Simulation summary

PET-MAD-S 1.6 (machine-learned potential) run on cubic ordered Zr0.5Hf0.5V2 (F-43m, #216) finished: formation energy = 0.06 eV per atom
DFT-PBEsol run on trigonal Al3As6Ga2In (P3m1, #156) finished: lowest optical phonon at the zone centre (negative if imaginary) = 32.66 cm⁻¹
PBEsol+D4 run on tetragonal Cl2Rb (I4/mmm, #139) finished: lowest optical phonon at the zone centre (negative if imaginary) = 24.44 cm⁻¹, mean electronic relative permittivity = 3.277, long-wavelength refractive index (mean over directions) = 1.810, birefringence (extraordinary less ordinary index) = 0.766
PET-MAD-S 1.6 (machine-learned potential) run on tetragonal GeMo2Si7W2 (I4mm, #107), at 1.5 GPa finished: volume = 13.4 Å³ per atom
ωB97X run on trigonal AlAs2Ga2P (P3m1, #156), at 8 GPa finished: volume = 20.3 Å³ per atom
DFT-PBEsol run on orthorhombic Hf2Ni3Pt3Zn3Zr (Imm2, #44) finished: volume = 14.9 Å³ per atom
PET-OMAD-S (machine-learned potential) run on tetragonal AgCu2Se4V (P-42m, #111) finished: elastic constant C44 = 10.91 GPa, Poisson's ratio (Hill average) = 0.286, longitudinal speed of sound in a polycrystal = 3.147 km/s, transverse speed of sound in a polycrystal = 1.723 km/s, elastic Debye temperature = 201.3 K
hybrid DFT (HSE06) run on monoclinic Al2AsIn2N3 (Pm, #6) finished: formation energy = -0.21 eV per atom
DFT (LDA) run on Bi4TeSe5 (Cm) (remark: doubtful: the gap is so narrow that the bands may be inverted) finished: mean electron effective mass = 0.13 electron masses
WC run on rhombohedral GaInS6Sb2 (R3, #146) finished: mean electron effective mass = 1.15 electron masses
DFT-PBEsol run on orthorhombic S2Sc2Se (Fdd2, #43) finished: mean distance from Se to its 4 nearest neighbours = 2.661 Å
r²SCAN-L run on SrPtZnAl2 (I4mm) finished: formation energy = -0.67 eV per atom
DFT (r2SCAN) run on β-Cu3Ti finished: volume = 12.6 Å³ per atom
rSCAN run on cubic barium aluminum tantalate (Fm-3m, #225) finished: volume = 12.6 Å³ per atom
LAK run on tetragonal AgBa2IrN (P4/mmm, #123) finished: density of states within about 0.4 eV of the Fermi level = 0.376 states/eV per atom
DFT-PBEsol run on KGeF3 (P21/m) finished: formation energy = -2.47 eV per atom
hybrid DFT (HSE06) run on cubic CTaZr3 (Pm-3m, #221), on the lattice of Ti3TaC finished: calculated band gap = 0.00 eV
DFT (r2SCAN) run on 3R-silver aluminate, +1% biaxial strain in the (0001) plane, other dimensions held finished: energy relative to the unstrained cell = 2.505 meV/atom, mean in-plane stress, positive in tension = 3.919 GPa
DFT (r2SCAN) run on tetragonal Sn2TbZn (P4/nmm, #129) finished: formation energy = -0.51 eV per atom
DFT (LDA) run on trigonal Ge2PbSnTe6 (P312, #149), -1% biaxial strain in the (0001) plane finished: volume = 30.0 Å³ per atom
DFT-PBEsol run on orthorhombic Al2Co2LaPt (Cccm, #66) finished: formation energy = -0.60 eV per atom
HISS run on orthorhombic Nb5Ta (Cmmm, #65), on the lattice of TaMo5 (remark: without LO-TO splitting) finished: highest zone-center phonon frequency = 264 cm⁻¹
G0W0+BSE run on monoclinic lanthanum yttrium oxide (P21/m, #11) finished: refractive index at 589 nm with excitons = 1.992
r²SCAN+SOC run on BaLaAgS3 (Cmcm) finished: calculated band gap = 2.20 eV